Within r2SCAN meta-GGA, the (001) surface of lead oxide (Pb2O3) (space group P21/c) (3.6 Å film) is found to have a calculated VBM–CBM gap of 1.29 eV.
A (101) film of La3Ta2N6 (about 12 Å thick, with Cr for the outermost Ta) was studied in DFT (PBEsol), where its calculated VBM–CBM gap equals 0.00 eV.